Simulation summary

According to PET-OMat-S (machine-learned potential), CdSm2Y [P4mm] has an average volume per atom of 30.4 Å³/atom.
According to GGA-PBEsol, monoclinic Na₂Te₅ [C2/m] (remark: without LO-TO splitting) has an ω_max(Γ) of 145 1/cm.